Simulation summary

Compound; Symmetry; Case; Theory; Remark; Result
CdPbAs2; I-42d; -; optB88-vdW; -; lowest Γ-point phonon frequency excluding acoustic modes (imaginary reported as negative) 30.84 cm-1
FeNi2; P-3m1; -; EAM (force field); -; lowest Γ-point phonon frequency excluding acoustic modes (imaginary reported as negative) 105.0 cm-1
TaMo2O8; C2/m; -; MACE-MPA-0 (machine-learned potential); -; lowest Γ-point phonon frequency excluding acoustic modes (imaginary reported as negative) -316.1 cm-1
Al4BAs3Sb2; Cm; -; MACE-MPA-0 (machine-learned potential); -; lowest Γ-point phonon frequency excluding acoustic modes (imaginary reported as negative) 72.25 cm-1
C8H9NSe; P-1; at 1 GPa; HSE06+D3(BJ); -; lowest Γ-point phonon frequency excluding acoustic modes (imaginary reported as negative) 53.60 cm-1
BeCu2SiTeSe3; P1; -; PET-MAD-S 1.6 (machine-learned potential); -; lowest Γ-point phonon frequency excluding acoustic modes (imaginary reported as negative) 59.88 cm-1
Ag2CoAu9; C2/m; -; EAM (force field); -; lowest Γ-point phonon frequency excluding acoustic modes (imaginary reported as negative) 46.58 cm-1
Ir2Ag3; R-3m; -; SevenNet-l3i5 (machine-learned potential); -; lowest Γ-point phonon frequency excluding acoustic modes (imaginary reported as negative) 25.84 cm-1
TaNb2W4Mo; R-3m; -; GGA-PBEsol; -; lowest Γ-point phonon frequency excluding acoustic modes (imaginary reported as negative) 123.6 cm-1
Pt3Al5; Cmmm; -; SevenNet-l3i5 (machine-learned potential); -; lowest Γ-point phonon frequency excluding acoustic modes (imaginary reported as negative) 33.55 cm-1
UCdO4; R-3m; biaxially strained by +4.5% in the (0001) plane; r²SCAN; -; "lowest Γ-point phonon frequency excluding acoustic modes (imaginary reported as negative) 86.11 cm-1; mean electronic dielectric constant ε_∞ 6.193; static refractive index n(0) averaged over directions 2.489; extraordinary minus ordinary refractive index -0.285"
ZrB2C; R-3m; -; MACE-MPA-0 (machine-learned potential); -; lowest Γ-point phonon frequency excluding acoustic modes (imaginary reported as negative) -80.89 cm-1
Pd5AuSn4; Immm; -; MACE-MPA-0 (machine-learned potential); -; lowest Γ-point phonon frequency excluding acoustic modes (imaginary reported as negative) 31.95 cm-1
Mg6Te5Se; C2/m; -; GGA-PBEsol; -; lowest Γ-point phonon frequency excluding acoustic modes (imaginary reported as negative) 63.32 cm-1
NiIr7; I4/mmm; -; SG4; -; lowest Γ-point phonon frequency excluding acoustic modes (imaginary reported as negative) 107.1 cm-1
Pd9HfPb2; P-3m1; -; PET-OMat-S (machine-learned potential); -; lowest Γ-point phonon frequency excluding acoustic modes (imaginary reported as negative) 59.84 cm-1
Sr2PbSb2; Cmc2_1; -; GGA-PBEsol; -; lowest Γ-point phonon frequency excluding acoustic modes (imaginary reported as negative) 36.85 cm-1
BaCaNi2Si2; P4mm; -; MACE-MPA-0 (machine-learned potential); doubtful: it relaxed to a cell whose proportions differ from the given one's by over 8%; lowest Γ-point phonon frequency excluding acoustic modes (imaginary reported as negative) 60.23 cm-1
Ca2Au3P; R-3m; -; PET-OMat-S (machine-learned potential); -; lowest Γ-point phonon frequency excluding acoustic modes (imaginary reported as negative) 12.67 cm-1
half-Heusler TiNiGe; -; -; GGA-PBEsol; -; "lowest Γ-point phonon frequency excluding acoustic modes (imaginary reported as negative) 245.9 cm-1; mean electronic dielectric constant ε_∞ 21.68; static refractive index n(0) averaged over directions 4.657; extraordinary minus ordinary refractive index 0.000"
Mn5CoIn6; Immm; -; GGA-PBEsol; -; lowest Γ-point phonon frequency excluding acoustic modes (imaginary reported as negative) 46.81 cm-1
PbInAsSe; R3m; -; SevenNet-0 (machine-learned potential); -; lowest Γ-point phonon frequency excluding acoustic modes (imaginary reported as negative) 26.51 cm-1
Mo2SSe3; P3m1; biaxially strained by -1.5% in the (0001) plane; rev-vdW-DF2; -; lowest Γ-point phonon frequency excluding acoustic modes (imaginary reported as negative) 27.71 cm-1
Co2Pt7; Fmmm; -; r²SCAN; doubtful: the result may have an error that comes from the set-up or the analysis; lowest Γ-point phonon frequency excluding acoustic modes (imaginary reported as negative) -166.4 cm-1